Simulation summary

LAK on r2SCAN geometries predicts that a Zn atom (bonded to 5 O; 3.52 Å from the defect) at an O vacancy with one H 4.2 Å away (charge -1; as H on metal; the missing O was bonded to 4 Zn; the metals nearest to the vacant site are Zn at 1.5 Å, Zn at 1.7 Å, In at 2.1 Å, Zn at 2.7 Å and Zn at 3.3 Å) in amorphous 1:1:4 indium-gallium-zinc oxide (remark: such values missed their lab check; a learned potential made the glass; it may ionize in a larger cell; metals trap two of the electrons, and in HSE06 such forms are almost never as stable as charge +1) has a nuclear quadrupole coupling constant C_Q of ⁶⁷Zn of -9.1 MHz. HSE06 on r2SCAN geometries gives a Zn atom (bonded to 4 O; 2.88 Å from the defect) at an O vacancy holding two H (charge 0; as two H on metals; the missing O was bonded to 1 In and 3 Zn; nearest metals Zn at 1.9 Å, Zn at 2.0 Å, In at 2.1 Å, Zn at 2.7 Å and Zn at 2.9 Å) in amorphous indium-zinc oxide (1:2 In:Zn) (remark: such values missed their lab check; a learned potential made the glass) a nuclear quadrupole coupling constant C_Q of ⁶⁷Zn of 45.5 MHz. LAK on r2SCAN geometries gives a Zn atom (bonded to 3 O and 1 H; to 4 O without the defect; 1.69 Å from the defect) at an O vacancy with one H 2.2 Å away (charge -1; as H on metal; the missing O was bonded to 2 In and 1 Zn; the metals nearest to the vacant site are In at 1.6 Å, Zn at 1.7 Å, In at 2.4 Å, Ga at 3.3 Å and In at 3.5 Å) in amorphous In-Ga-Zn oxide (In:Ga:Zn = 3:1:1) (remark: such values missed their lab check; a learned potential made the glass; it may ionize in a larger cell; metals trap two of the electrons, and in HSE06 such forms are almost never as stable as charge +1; the sign means little, as η is near 1) a nuclear quadrupole coupling constant C_Q of ⁶⁷Zn of -9.3 MHz. LAK on r2SCAN geometries gives a Zn atom (bonded to 4 O; 3.11 Å from the defect) at an O vacancy (charge 0; the missing O was bonded to 2 In and 2 Zn; nearest metals Zn at 1.8 Å, In at 2.2 Å, In at 2.2 Å, Zn at 2.4 Å and Zn at 3.1 Å) in amorphous In-Zn oxide (In:Zn = 1:3) (remark: such values missed their lab check; a learned potential made the glass; it may ionize in a larger cell) a nuclear quadrupole coupling constant C_Q of ⁶⁷Zn of -18.0 MHz. LAK on r2SCAN geometries predicts that a Zn atom (bonded to 3 O and 1 H; to 4 O without the defect; 1.67 Å from the defect) at interstitial H (charge -1; as H on metal; nearest metals Zn at 1.6 Å, Zn at 1.7 Å, Zn at 2.9 Å, Zn at 3.2 Å and Zn at 3.2 Å) in amorphous In-Zn oxide (In:Zn = 1:5) (remark: such values missed their lab check; a learned potential made the glass; usually not the lowest form at this charge; includes a lasting rearrangement of the glass) has a nuclear quadrupole coupling constant C_Q of ⁶⁷Zn of -15.1 MHz. HSE06 on r2SCAN geometries predicts that a Zn atom (bonded to 5 O at 1.91 to 2.22 Å) in amorphous In-Ga-Zn oxide (In:Ga:Zn = 2:1:2) (defect-free, quenched sample 6) (remark: such values missed their lab check; a learned potential made the glass) has a nuclear quadrupole coupling constant C_Q of ⁶⁷Zn of 28.7 MHz. r2SCAN predicts that a Zn atom (bonded to 5 O; 2.83 Å from the defect) at interstitial H (charge +1; as a hydroxyl; nearest metals Zn at 2.4 Å, In at 2.5 Å, In at 2.6 Å, In at 2.7 Å and Zn at 2.8 Å) in amorphous indium-zinc oxide (2:1 In:Zn) (remark: such values missed their lab check; a learned potential made the glass) has a nuclear quadrupole coupling constant C_Q of ⁶⁷Zn of -11.6 MHz and an EFG asymmetry parameter η of 0.46. HSE06 on r2SCAN geometries gives a Zn atom (bonded to 4 O; 3.60 Å from the defect) at an O vacancy (charge +2; the missing O was bonded to 3 In and 1 Ga; nearest metals In at 2.0 Å, In at 2.2 Å, Ga at 2.4 Å, In at 2.8 Å and Zn at 3.6 Å) in reduced-density amorphous InGaZnO4 (ρ = 4.75 g cm⁻³) (remark: such values missed their lab check; a learned potential made the glass; includes a lasting rearrangement of the glass) a nuclear quadrupole coupling constant C_Q of ⁶⁷Zn of -17.3 MHz. LAK on r2SCAN geometries predicts that a Zn atom (bonded to 5 O; to 6 O without the defect; 3.83 Å from the defect) at an O vacancy (charge 0; the missing O was bonded to 2 Ga and 2 Zn; nearest metals Zn at 2.1 Å, Ga at 2.2 Å, Ga at 2.2 Å, Zn at 2.3 Å and Ga at 3.5 Å) in amorphous Ga-Zn oxide (Ga:Zn = 2:1) (remark: such values missed their lab check; a learned potential made the glass) has a nuclear quadrupole coupling constant C_Q of ⁶⁷Zn of 19.9 MHz. LAK on r2SCAN geometries predicts that a Zn atom (bonded to 3 O and 1 H; to 4 O without the defect; 1.77 Å from the defect) at an O vacancy holding two H (charge 0; as two H on metals; the missing O was bonded to 1 Ga and 2 Zn; nearest metals Ga at 1.8 Å, Zn at 2.0 Å, Zn at 2.1 Å, Zn at 2.8 Å and Zn at 3.7 Å) in amorphous gallium-zinc oxide (1:1 Ga:Zn) (remark: such values missed their lab check; a learned potential made the glass) has a nuclear quadrupole coupling constant C_Q of ⁶⁷Zn of -19.6 MHz. LAK on r2SCAN geometries predicts that a Zn atom (bonded to 4 O; 3.81 Å from the defect) at an O vacancy holding one H (charge -1; as H on metal; the missing O was bonded to 4 Zn; nearest metals Zn at 1.8 Å, Zn at 1.8 Å, Zn at 2.0 Å, Zn at 2.2 Å and Ga at 3.1 Å) in amorphous Ga-Zn oxide (Ga:Zn = 1:2) (remark: such values missed their lab check; a learned potential made the glass; it may ionize in a larger cell; metals trap two of the electrons, and in HSE06 such forms are almost never as stable as charge +1) has a nuclear quadrupole coupling constant C_Q of ⁶⁷Zn of -4.1 MHz. LAK on r2SCAN geometries gives a Zn atom (bonded to 4 O; 3.58 Å from the defect) at an O vacancy (charge +2; the missing O was bonded to 1 In and 2 Zn; nearest metals Zn at 2.0 Å, In at 2.1 Å, Zn at 2.4 Å, Zn at 3.4 Å and Zn at 3.4 Å) in amorphous indium-zinc oxide (1:1 In:Zn) (remark: such values missed their lab check; a learned potential made the glass; includes a lasting rearrangement of the glass) a nuclear quadrupole coupling constant C_Q of ⁶⁷Zn of 22.6 MHz. r2SCAN gives a Zn atom (bonded to 5 O; to 6 O without the defect; 3.45 Å from the defect) at an O vacancy holding one H (charge -1; as H on metal; the missing O was bonded to 1 In and 2 Zn; nearest metals Zn at 1.8 Å, Zn at 2.0 Å, In at 2.1 Å, In at 3.3 Å and Ga at 3.4 Å) in amorphous 3:1:2 indium-gallium-zinc oxide (remark: such values missed their lab check; a learned potential made the glass; it may ionize in a larger cell; metals trap two of the electrons, and in HSE06 such forms are almost never as stable as charge +1) a nuclear quadrupole coupling constant C_Q of ⁶⁷Zn of 14.7 MHz and an EFG asymmetry parameter η of 0.25. r2SCAN gives a Zn atom (bonded to 5 O at 1.90 to 2.32 Å) in amorphous 1:3:6 indium-gallium-zinc oxide (defect-free quenched configuration #7) (remark: such values missed their lab check; a learned potential made the glass; the sign means little, as η is near 1) a nuclear quadrupole coupling constant C_Q of ⁶⁷Zn of -13.7 MHz and an EFG asymmetry parameter η of 0.91. HSE06 on r2SCAN geometries predicts that a Zn atom (neighbours O at 1.87, 1.90 and 2.17 Å; H at 1.62 Å; nearest metal Zn at 2.95 Å; 1.62 Å from the defect) at an O vacancy holding one H (charge +1; as H on metal; the missing O was bonded to 1 Ga and 2 Zn; nearest metals Zn at 1.7 Å, Zn at 1.8 Å, Ga at 2.9 Å, Zn at 3.0 Å and Zn at 3.5 Å) in amorphous Ga-Zn oxide (Ga:Zn = 1:5) (remark: such values missed their lab check; a learned potential made the glass) has a nuclear quadrupole coupling constant C_Q of ⁶⁷Zn of 33.1 MHz and an EFG asymmetry parameter η of 0.43. r2SCAN gives a Zn atom (with a share of the trapped electrons; neighbours O at 1.90, 2.02 and 2.09 Å; nearest metal Ga at 2.46 Å; 1.81 Å from the defect) at an O vacancy with one H 2.1 Å away (charge -1; as H on metal; the missing O was bonded to 1 Ga and 3 Zn; the metals nearest to the vacant site are Ga at 1.5 Å, Zn at 1.7 Å, Zn at 1.8 Å, Zn at 2.0 Å and Zn at 3.3 Å) in amorphous 1:1:2 indium-gallium-zinc oxide (remark: such values missed their lab check; a learned potential made the glass; it may ionize in a larger cell; metals trap two of the electrons, and in HSE06 such forms are almost never as stable as charge +1; the sign means little, as η is near 1) a nuclear quadrupole coupling constant C_Q of ⁶⁷Zn of -21.2 MHz and an EFG asymmetry parameter η of 0.92. r2SCAN gives a Zn atom (bonded to 5 O and 1 H; to 5 O without the defect; 1.80 Å from the defect) at interstitial H (charge -1; as H on metal; nearest metals Ga at 1.6 Å, Zn at 1.8 Å, Ga at 2.8 Å, Ga at 2.9 Å and In at 3.1 Å) in amorphous 1:4:1 indium-gallium-zinc oxide (remark: such values missed their lab check; a learned potential made the glass; usually not the lowest form at this charge; includes a lasting rearrangement of the glass) a nuclear quadrupole coupling constant C_Q of ⁶⁷Zn of 11.1 MHz and an EFG asymmetry parameter η of 0.31. HSE06 on r2SCAN geometries gives a Zn atom (bonded to 4 O; 3.35 Å from the defect) at interstitial H (charge +1; as a hydroxyl; nearest metals Ga at 2.4 Å, In at 2.6 Å, Zn at 2.9 Å, In at 3.1 Å and In at 3.2 Å) in amorphous 5:1:6 indium-gallium-zinc oxide (remark: such values missed their lab check; a learned potential made the glass) a nuclear quadrupole coupling constant C_Q of ⁶⁷Zn of -19.2 MHz. HSE06 on r2SCAN geometries predicts that a Zn atom (bonded to 4 O at 1.92 to 2.10 Å) in amorphous 2:1:3 indium-gallium-zinc oxide (defect-free quenched configuration #3) (remark: such values missed their lab check; a learned potential made the glass) has a nuclear quadrupole coupling constant C_Q of ⁶⁷Zn of -25.7 MHz. HSE06 on r2SCAN geometries gives a Zn atom (bonded to 4 O at 1.92 to 2.30 Å) in amorphous gallium-zinc oxide (5:1 Ga:Zn) (defect-free quenched configuration #5) (remark: such values missed their lab check; a learned potential made the glass; the sign means little, as η is near 1) a nuclear quadrupole coupling constant C_Q of ⁶⁷Zn of -27.1 MHz. r2SCAN predicts that a Zn atom (bonded to 4 O at 1.93 to 2.08 Å) in amorphous indium-zinc oxide (5:1 In:Zn) (defect-free quenched configuration #7) (remark: such values missed their lab check; a learned potential made the glass) has a nuclear quadrupole coupling constant C_Q of ⁶⁷Zn of -20.0 MHz and an EFG asymmetry parameter η of 0.51. r2SCAN predicts that a Zn atom (bonded to 5 O at 1.94 to 2.42 Å) in amorphous In-Ga-Zn oxide (In:Ga:Zn = 2:3:1) (defect-free, quenched sample 3) (remark: such values missed their lab check; a learned potential made the glass) has a nuclear quadrupole coupling constant C_Q of ⁶⁷Zn of 19.8 MHz and an EFG asymmetry parameter η of 0.61. r2SCAN predicts that a Zn atom (bonded to 4 O; 3.23 Å from the defect) at an O vacancy (charge 0; the missing O was bonded to 2 In and 2 Zn; nearest metals Zn at 1.4 Å, In at 1.8 Å, Zn at 2.3 Å, In at 3.1 Å and Zn at 3.2 Å) in amorphous 1:3:2 indium-gallium-zinc oxide (remark: such values missed their lab check; a learned potential made the glass) has a nuclear quadrupole coupling constant C_Q of ⁶⁷Zn of 15.9 MHz and an EFG asymmetry parameter η of 0.47.